First-principles data

Within r2SCAN, InAlP₂ (110) with a Tb overlayer is found to have an interface energy of -2.81 J/m².
Within r2SCAN+rVV10, ZnTe (100) (F4̄3m) on top of NiO (100) (Fm3̄m) is found to have a work of separation of 0.914 J/m², a shortest distance across of 2.01 Å and an interface dipole of 0.756 eV.
Pd (111)/β-YF3-type YF₃ (010) was studied in r2SCAN+rVV10, where its spacing equals 2.38 Å.
GeTe (112̄0) (R3m) on top of GeSb₂Te₄ (0001) (R3̄m) was studied in r2SCAN+rVV10, where its work of separation equals 0.313 J/m², its shortest distance across equals 3.32 Å and its interface dipole equals 0.0968 eV.